{"compound": "Sn₂AlV₁₂Sb", "space_group": "Pmmm", "method": "r2SCAN", "enthalpy of formation [eV/atom]": -0.2}
{"compound": "V₄Gd₃LaO₁₆", "space_group": "C222", "method": "r2SCAN", "enthalpy of formation [eV/atom]": -3.3}
{"compound": "Ga₂CuNi₃", "space_group": "P3̄m1", "method": "r2SCAN", "enthalpy of formation [eV/atom]": -0.3}
{"compound": "Bi₂MgCa₂", "space_group": "Cmc2₁", "method": "r2SCAN+rVV10", "enthalpy of formation [eV/atom]": -0.9}
{"compound": "MnTiB₃", "space_group": "Cmcm", "method": "r2SCAN", "enthalpy of formation [eV/atom]": -0.8}
{"compound": "Ge₂ON₂", "space_group": "Imm2", "method": "r2SCAN", "enthalpy of formation [eV/atom]": -0.6}
{"compound": "C₄H₁₄MoN₂S₄", "space_group": "P1̄", "method": "r2SCAN+rVV10", "enthalpy of formation [eV/atom]": -0.3}
{"compound": "AlZn₁₁Hf", "space_group": "C2/m", "method": "r2SCAN", "enthalpy of formation [eV/atom]": -0.1}
{"compound": "Sr₄N₂Br", "space_group": "R3̄m", "method": "r2SCAN+rVV10", "enthalpy of formation [eV/atom]": -1.2}
{"compound": "SrCs₂I₄", "space_group": "C2/m", "method": "r2SCAN+rVV10", "enthalpy of formation [eV/atom]": -1.9}
{"compound": "Cu₂Sr₃Si₄", "space_group": "C2/m", "method": "r2SCAN", "enthalpy of formation [eV/atom]": -0.5}
{"compound": "C₁₄H₈N₂S₂", "space_group": "P2₁/c", "method": "r2SCAN+rVV10", "enthalpy of formation [eV/atom]": 0.1}